With r²SCAN+rVV10, we obtain for the tetragonal TiAlN<sub>2</sub>(001) [rock salt (100)]/orthorhombic Sr<sub>3</sub>GeO(010) interface a minimum atom–atom distance between film and substrate of 1.84 Å.
Calculations on the Cr(100)/PtSe<sub>2</sub> monolayer contact with r²SCAN+rVV10 (remark: the sheet didn't stay whole) yield an unrelaxed separation energy per unit area of 5.99 J/m^2, an interfacial spacing of 1.67 Å, a contact work function of 4.17 eV and a sheet-induced vacuum level shift of 1.35 eV.
With r²SCAN+rVV10, we obtain for the cubic Li<sub>2</sub>Se(110)/tetragonal ZrSiO<sub>4</sub>(100) interface a W<sub>sep</sub> of 1.13 J/m^2, a minimum atom–atom distance between film and substrate of 1.94 Å and an interface dipole Δ of -0.456 eV.
Calculations on a tetragonal CoPt(100) contact to rhombohedral MgAl<sub>2</sub>Se<sub>4</sub>(0001) with r²SCAN+rVV10 with HSE06 band edges (remark: this method failed a lab check: a barrier's change between two metals on one substrate) yield an n-type Schottky barrier of 0.486 eV and a p-type Schottky barrier of 1.47 eV.